Calculated properties

## Ag3CuSr4Ba4Sb4 (space group P-43m)
revPBE0 results
remark: doubtful: it includes the strain energy of another functional's geometry
ΔE_mix vs. F-43m BaSrAgSb and F-43m BaSrCuSb: 0.482 meV atom⁻¹